Calculated properties

Within r2SCAN, Y2FeZnC (space group P4/mmm, tetragonal) is found to have an average DOS within approximately ±0.4 eV of the Fermi level of 0.442 states/eV per atom.
Within LDA, Pd substituting for Cr in Cr3Si (space group Pm-3n) (1 in 24) is found to have an average DOS within approximately ±0.4 eV of the Fermi level of 0.788 states/eV per atom.
Zr substituting for Hf in HfMoCr4 (space group F-43m) (1 in 4) was studied in r2SCAN+SOC, where its average DOS within approximately ±0.4 eV of the Fermi level equals 0.992 states/eV per atom.
Within HSE06, Fe3Ga2Si4 (space group Cmcm, orthorhombic) is found to have an average DOS within approximately ±0.4 eV of the Fermi level of 0.139 states/eV per atom.
Ruthenium-site gold (Au_Ru) in TiRuAl5 (space group P4/mmm, tetragonal) (1 in 4) was studied in r2SCAN, where its average DOS within approximately ±0.4 eV of the Fermi level equals 0.395 states/eV per atom.
Silicon-site lithium (Li_Si) in triiron silicide (space group Fm-3m, cubic) (1 in 8) was studied in HSE06, where its average DOS within approximately ±0.4 eV of the Fermi level equals 0.399 states/eV per atom, its electron spin polarization in an energy window around E_F equals -42.87 % and its largest local magnetic moment (spin contribution) equals 3.083 μB.
Within PBEsol, SnGe11 (space group Pmm2, orthorhombic) is found to have an average DOS within approximately ±0.4 eV of the Fermi level of 0.056 states/eV per atom.
Within r2SCAN, the neutral silicon self-interstitial (Si_i) in SrLaSi3 (space group Cmcm, orthorhombic) (30-atom cell) is found to have an average DOS within approximately ±0.4 eV of the Fermi level of 0.479 states/eV per atom.
La substituting for Y (site 1 of 2) in Y6GaTe5 (space group C2/m) (1 in 18) was studied in OFR2, where its average DOS within approximately ±0.4 eV of the Fermi level equals 0.444 states/eV per atom.
Within HSE06, Hf2TiNbSi8 (space group C222, orthorhombic) is found to have an average DOS within approximately ±0.4 eV of the Fermi level of 0.208 states/eV per atom.
Within SG4, SrMg2Ag9 (space group C2/m, monoclinic) is found to have an average DOS within approximately ±0.4 eV of the Fermi level of 0.338 states/eV per atom.
Within HSE06, magnesium-site zinc (Zn_Mg) in MgZr2N3 (space group Pnma, orthorhombic) (1 in 8) is found to have an average DOS within approximately ±0.4 eV of the Fermi level of 0.139 states/eV per atom.